orthorhombic AuLaCaSSe$_2$ [No. 63], at 4 GPa by GGA-PBEsol -> hole conductivity effective mass (directional harmonic mean) 0.502 m_0